First-principles data

crystal; symmetry; method; result
strontium boride; Pm-3m; PET-OMat-S (machine-learned potential); atomic volume 10.5 Å³ per atom
Mg4SSe2Te; C222; DFT-HSE06; calculated band gap 3.20 eV